Simulation summary

Crystal; Symmetry; Case; Theory; Remark; Result
Br5ClKV; Imm2; -; GGA-PBEsol; doubtful; hole effective mass (harmonic mean over directions) 1.292 m0
LaAgCuIn3; P-6m2; -; LDA; -; mean density of states in a window of roughly ±0.2 eV centred on EF 0.365 states/eV per atom
L12 Pd3Sn; Pm-3m; -0.75% equibiaxial strain in (111); PBEsol+DMFT; -; "largest screened d-shell local moment in the paramagnetic phase 0.006 Bohr magnetons; maximum instantaneous local moment of a d shell 0.674 Bohr magnetons; quasiparticle mass renormalization 1.027"
KLuTe2; R-3m; -; LMBJ; -; calculated band-gap energy 2.1 eV
ordered In0.5Al1.5NAs; P3m1; -0.5% equibiaxial strain in (11-20); GGA-PBEsol; -; volume per atom 17 A^3/atom
AlNbO4; P2/c; -1% equibiaxial strain in (100); GGA-PBEsol; -; "E_strain 1.704 meV/atom; mean in-plane stress (negative in compression) -2.688 GPa"
BaO8PbTi3; Cm; -; MVS; -; hole effective mass (harmonic mean over directions) 1.379 m0
AcAgHP; P4/nmm; -; r²SCAN; -; lowest zone-center optical phonon frequency (negative if imaginary) 62.75 cm^-1